Mo3SrBa4O12 (Immm, No. 71) by r2SCAN+U -> electron density-of-states effective mass 1.3 m_e, electron effective density of states (Nc) at room temperature 3.7e+19 cm^-3, ΔE to next CB (same spin) 0.12 eV, effective mass of holes 3.8 m_e, hole density-of-states effective mass 4.1 m_e, N_v at room temperature 2.1e+20 cm^-3
Al3PtSc2 (R-3m, No. 166) by r2SCAN -> resistivity–mean free path product along the worst axis 14.0 ×10⁻¹⁶ Ω m²